{"compound": "amorphous InGaZnO4 (cooled at 3 K/ps)", "system": "O atom (bonded to 2 In and 2 Ga; 2.79 Å from the defect) at interstitial H (charge -1; as H on metal; nearest metals In at 1.8 Å, Ga at 1.9 Å, Ga at 2.5 Å, Ga at 2.8 Å and In at 3.8 Å)", "method": "HSE06 on r²SCAN geometries", "remark": "such values missed their lab check; a learned potential made the glass; usually not the lowest form at this charge; includes a lasting rearrangement of the glass", "¹⁷O NMR quadrupolar coupling parameter C_Q [MHz]": -3.91}
{"compound": "SiH2/Rh(111), clean surface", "system": "coverage 1.01 per nm², intact", "method": "vdW-DF2", "remark": "partly dissociated, with a bond stretched by over 18%; at best metastable, as a reacted form is lower in r2SCAN+rVV10", "shortest adsorbate–surface Si–Rh distance [Å]": 2.34}
{"compound": "interstitial H near the interface of amorphous HfO2 on amorphous InGa3Zn2O8", "system": "0.6 Å into the amorphous InGa3Zn2O8 from interface 2, bonded to 1 O at charge +1, bonded to 1 Ga + 1 Hf at charge -1", "method": "DFT-HSE06", "remark": "one site in one model; one charge is only metastable; this method missed its lab check", "defect level (+1/0) above EV of a-InGa3Zn2O8 [eV]": 5.59, "conduction band minimum of amorphous InGa3Zn2O8 minus the (+1/0) charge transition level [eV]": -2.73, "defect level (+1/0) above EV of a-HfO2 [eV]": 5.51, "conduction band minimum of amorphous HfO2 minus the (+1/0) charge transition level [eV]": 0.04}
{"compound": "gaseous TeOF", "system": "name: fluorooxotellurium", "method": "B2GP-PLYP-D3(BJ)//ωB97X-D3(BJ)", "remark": "not checked against measurements", "first vertical ionization energy [eV]": 9.25, "AIE [eV]": 9.26, "vertical first electron affinity [eV]": 1.71, "E(neutral) − E(anion) at the anion's equilibrium geometry [eV]": 2.08}
{"compound": "amorphous In-Ga-Zn oxide (In:Ga:Zn = 1:2:1)", "system": "O atom (bonded to 2 Ga and 1 Zn; 3.02 Å from the defect) at an O vacancy (charge 0; the missing O was bonded to 1 In, 2 Ga and 1 Zn; nearest metals In at 1.4 Å, Ga at 1.8 Å, Zn at 2.5 Å, Ga at 2.5 Å and Ga at 3.5 Å)", "method": "HSE06 on r²SCAN geometries", "remark": "such values missed their lab check; a learned potential made the glass", "¹⁷O NMR quadrupolar coupling parameter C_Q [MHz]": 4.74}
{"compound": "silicon (Si)", "space_group": "Fd-3m", "system": "Frank partial bounding an intrinsic stacking fault, Burgers vector 1/3⟨111⟩, line along ⟨110⟩, fault plane (111), core structure: 5/7 ring, with every atom fourfold, dipole array with cores 16 Å apart", "method": "DFT-r2SCAN", "remark": "not checked against measurements", "dislocation core energy per unit length (core radius rc = b) [eV/Å]": 0.796, "E_core + Eel + ESF per unit length of dislocation [eV/Å]": 1.138, "pre-logarithmic factor of the dislocation elastic energy [eV/Å]": 0.439, "dislocation excess volume per unit length [Å³/Å]": 0.5}
{"compound": "loss of one F atom from adsorbed SiFCH3 to the Ru(0001) surface, leaving SiCH3* and F*", "method": "rev-vdW-DF2", "remark": "this method missed its lab check", "energy barrier for the surface reaction from the adsorbed initial state [eV]": 0.81}
{"compound": "one Cl atom replacing one O atom in amorphous In-Zn oxide (In:Zn atomic ratio 1:2)", "system": "at an O site originally bonded to Zn at 1.96 Å, Zn at 2.03 Å, In at 2.06 Å, In at 2.46 Å", "method": "HISS", "remark": "a learned potential made the glass; not checked against measurements; one site in one model; the ion has left its site, so it's more like an interstitial near a neutral vacancy; a lower form of another sort isn't counted", "charge-state transition level (+1/−1) under the CBM [eV]": -0.15}
{"compound": "dried amorphous SiO2, with strained, exposed Si and 1.4 free OH per nm²", "system": "surface Si atom (bonded to 4 O, and to N of the adsorbate; 1.5 Å below the adsorbate-free surface's top heavy atom) beside intact adsorbed imidazole, coverage 0.69 per nm²", "method": "HSE06 ΔSCF on r²SCAN+rVV10 geometries", "remark": "its lab check passed, but had no case like this; one small patch, and a learned potential made the glass; the surface is metastable, as it has a lower form", "Si 2p3/2 binding energy (referenced to the vacuum level of the adsorbate-free surface, calibrated to one measured line) [eV]": 109.25, "silicon 2p3/2 core-electron binding energy shift (ΔCEBE) from the same level in the substrate [eV]": 0.40}
{"compound": "gas-phase abstraction Cu(iPr-amd) + CH3 → Cu(CH3CH(CH2)NC(CH3)NCH(CH3)CH3) + CH4", "system": "iPr-amd: N,N'-diisopropylacetamidinate", "method": "transition-state theory with Eckart tunneling on ωB97M-V//ωB97X-D3(BJ)", "remark": "not checked against measurements; the pair may be trapped as a complex", "common logarithm of the high-pressure limiting rate coefficient in cm³ molecule⁻¹ s⁻¹ at 100 °C": -18.7, "common logarithm of the high-pressure limiting rate coefficient in cm³ molecule⁻¹ s⁻¹ at 200 °C": -17.9, "common logarithm of the high-pressure limiting rate coefficient in cm³ molecule⁻¹ s⁻¹ at 300 °C": -17.3, "common logarithm of the high-pressure limiting rate coefficient in cm³ molecule⁻¹ s⁻¹ at 400 °C": -16.8}
{"compound": "single Mo adatom on the Mo_0.75Ru_0.25 surface alloy on Mo(110) (alloyed in the top layer only)", "method": "r²SCAN+rVV10", "remark": "the added element's arrangement is assumed", "shortest interatomic distance to Mo at the top of the lowest hopping barrier [Å]": 2.26, "perpendicular height at the transition state for the most favourable hop, referenced to the clean surface's highest atom [Å]": 1.77, "Bader charge in the transition state (TS) of the easiest hop [e]": 0.00, "magnitude of the adatom's Hirshfeld magnetic moment (spin only) at the easiest hop's transition state [μ_B]": 0.00}
{"compound": "B4 zinc(II) oxide", "system": "complex formed by a Zn vacancy and a Mg atom occupying a Zn lattice site, charge +1, spin 3/2, about Cs symmetry, nucleus: Zn with 4 O at 1.94 to 2.01 Å, 3.97 Å from the atom with the most spin, mean of 2 alike", "method": "DFT-HSE06", "⁶⁷Zn electric quadrupole coupling e²qQ/h [MHz]": 17.7, "η": 0.30, "Voronoi spin population of the atom [electrons]": 0.005, "site-projected net spin of s character (PAW sphere) [electrons]": -0.005, "p-projected spin magnetization within the atom's PAW sphere [electrons]": -0.006, "d-orbital spin population in the atom's PAW sphere [electrons]": 0.016}
{"compound": "reaction Al(dmap)(CH3)2* → Al(CH3)2* + dmap* on Al-terminated θ-CuAl2(001)", "system": "dmap: 1-dimethylamino-2-propoxide", "method": "r²SCAN+rVV10//rev-vdW-DF2", "remark": "the same calculation in rev-vdW-DF2 missed its lab check", "energy barrier for the surface reaction from the adsorbed initial state [eV]": 0.81, "TS energy vs. gas-phase reactant [eV]": -0.98}
{"compound": "NH3(a) + O(a) → NH2(a) + OH(a) on NiSi2(111) (Si-terminated)", "method": "r²SCAN+rVV10//rev-vdW-DF2", "remark": "not checked against measurements", "reaction energy with each species adsorbed separately [eV]": -1.22}
{"compound": "rutile TiO2 with 2 Al for Ti and 1 O vacancy in 16 formula units", "system": "lowest arrangement found, (101) film at +1% biaxial strain, space group P1, the ideal rutile cell's axes", "method": "r²SCAN+rVV10", "remark": "not checked against measurements; the rutile cell can't hold a distortion that may lower it; for one orientation of the dopants; the cell is polar, so this may be a frozen ferroelectric's response; undoped rutile TiO2 comes out much too soft; includes local shifts around the defects", "P_ion (formal charges) [μC/cm²]": 7.7}
{"compound": "bare RuAl (110) substrate", "system": "Cl atom (bonded to W, and to Al and Ru of the surface) of intact adsorbed WOCl4, coverage 1.00 per nm²", "method": "r²SCAN+rVV10", "remark": "at best metastable, as a reacted form is lower", "bonded Cl–W distance [Å]": 2.68, "interatomic distance of the Cl-Al bond (adsorbate to substrate) [Å]": 2.50, "interatomic distance of the Cl-Ru bond (adsorbate to substrate) [Å]": 2.54, "vertical distance above the highest heavy atom of the adsorbate-free surface [Å]": 2.2}
{"compound": "elementary step H2O2* + Cl* → OOH* + HCl* on Ni(111)", "method": "rev-vdW-DF2", "remark": "this method missed its lab check; only an estimate, as no saddle converged; a reactant or product has no intact minimum", "activation energy relative to the separately adsorbed reactants [eV]": 0.98}
{"compound": "decomposition AlBrI* → AlBr* + I* over Al-terminated γ-TiAl(110)", "method": "RPBE//rev-vdW-DF2", "energy barrier for the surface reaction from the adsorbed initial state [eV]": 0.24}
{"compound": "Ge(100)-(2×1), with one F on each dimer atom", "system": "etch step (*Ge)2(*GeF)GeF + HF(g) → (*Ge)(*GeF)GeF2 + *GeH (HF breaking the Ge-Ge back bond), 1.28 nm² cell", "method": "transition-state theory on r²SCAN+rVV10", "remark": "this method missed its lab check on barriers", "log10(r/s⁻¹) for barrier crossing per vacant site from the gas at 1 Torr and 25 °C": -14.2, "log10(r/s⁻¹) for barrier crossing per vacant site from the gas at 1 Torr and 250 °C": -6.8, "log10(r/s⁻¹) for barrier crossing per vacant site from the gas at 1 Torr and 600 °C": -2.8, "log₁₀ of the surface reaction rate constant k (s⁻¹) from the adsorbed state at 25 °C": -13.8, "log₁₀ of the surface reaction rate constant k (s⁻¹) from the adsorbed state at 250 °C": -2.5, "log₁₀ of the surface reaction rate constant k (s⁻¹) from the adsorbed state at 600 °C": 3.5}
{"compound": "rock-salt YSe", "space_group": "Fm-3m", "system": "r2SCAN structure", "method": "HSE06 + Boltzmann transport with a constant relaxation time", "remark": "the same calculation in r2SCAN missed its lab check on Hall coefficients for a constant mean free path; the lattice has imaginary phonons at 295 K in one or more functionals", "initial slope dρ_H/dB of the ordinary Hall resistivity at 295 K (negative if electron-like) [×10⁻¹⁰ m³/C]": -2.39}
{"compound": "the gas-phase dissociative electron attachment e⁻ + AlH(NHMe) → Al(NHMe) + H⁻", "method": "B2GP-PLYP-D3(BJ)//ωB97X-D3(BJ)", "remark": "not checked against measurements", "0 K thermochemical threshold energy [eV]": 1.26}
{"compound": "8-formula-unit perovskite SrHfO3 cell containing 1 Sc in place of Hf and 1 H on interstitial sites", "system": "lowest arrangement found, stress-free, space group P1, pseudocubic axes a ≤ b ≤ c", "method": "DFT (LDA)", "remark": "the same calculation in r2SCAN+rVV10 missed its lab check", "frequency of the soft mode polarized along a [cm^-1]": 222, "soft-mode wavenumber along b [cm^-1]": 241, "soft-mode frequency (E ∥ c) [cm^-1]": 127, "fraction of the a-axis ionic permittivity due to the soft mode": 0.20, "relative contribution of the soft mode to the lattice dielectric constant along b": 0.13, "soft-mode dielectric strength normalised to the sum over all polar phonons (E ∥ c)": 0.09}
{"compound": "cubic gallium(III) phosphide", "system": "Au atom occupying a Ga lattice site, net spin 1 μB at charge -1 and 0 μB at charge -2", "method": "HISS", "remark": "such barriers missed their lab check, and real ones can be far lower", "Marcus barrier for electron capture in charge state -1 [eV]": 2.21, "Marcus activation energy for hole capture by the defect in charge state -2 [eV]": 1.59}
{"compound": "Sc_Al–Sc_Al pair at the 180° (21-30) domain wall in wurtzite AlN", "system": "an IDB* with a kink every 2½ cells, whose step moves those kinks, charge 0, defect at (0.333, 0.667, 0) and (-0.333, 0.333, -0.5) of the non-polar parent's cell, one defect per 82 Å² of wall", "method": "HSE06 on r²SCAN+rVV10 geometries", "remark": "not checked against measurements", "overall activation energy for the domain wall to cross the defect, easier direction [eV]": 1.215, "overall activation energy for the domain wall to cross the defect, harder direction [eV]": 1.215, "Eb of the pristine domain wall (same wall area) [eV]": 1.011}